DFT results

| formula | space group | method | result |
|---|---|---|---|
| hexagonal SrHg₂ | P6/mmm | r2SCAN | flat-surface absorptance averaged over the solar spectrum 36 %; negative of the ratio of the real to the imaginary part of the permittivity at 633 nm 0.68; optical reflectivity at a wavelength of 633 nm 67 %; T_vis (daylight, 10 nm thick film) 36 %; absolute reflectance anisotropy between polarizations at 633 nm 0 points |
| hexagonal MgCuIn | P6̄2m | r2SCAN | flat-surface absorptance averaged over the solar spectrum 24 %; negative of the ratio of the real to the imaginary part of the permittivity at 250 nm 1.49; optical reflectivity at a wavelength of 250 nm 66 %; T_vis (daylight, 10 nm thick film) 13 %; absolute reflectance anisotropy between polarizations at 250 nm 1 points; intermediate-to-maximum principal plasma frequency ratio 0.86 |
| B2 AuZn | Pm-3m | r2SCAN | flat-surface absorptance averaged over the solar spectrum 18 %; negative of the ratio of the real to the imaginary part of the permittivity at 633 nm 1.00; optical reflectivity at a wavelength of 633 nm 69 %; T_vis (daylight, 10 nm thick film) 28 %; absolute reflectance anisotropy between polarizations at 633 nm 0 points; intermediate-to-maximum principal plasma frequency ratio 1 |
| trigonal CaY₂Zn₄Ge₂ | P3̄m1 | r2SCAN | flat-surface absorptance averaged over the solar spectrum 49 %; negative of the ratio of the real to the imaginary part of the permittivity at 633 nm 0.00; optical reflectivity at a wavelength of 633 nm 47 %; T_vis (daylight, 10 nm thick film) 28 % |